Calculated properties

GdAgHg7Cd3Te4Se8 in P1
functional: r²SCAN+rVV10
remark: the magnetic order is undecided
largest atomic moment: 7.00 μB
magnetisation: 0.11 T
lead of parallel spins over the best other order: 0.0 meV per magnetic atom

GeMoO4 in P2/c
functional: r²SCAN+U
largest atomic moment: 1.08 μB
magnetisation: 0.00 T
lead of parallel spins over the best other order: -119 meV per magnetic atom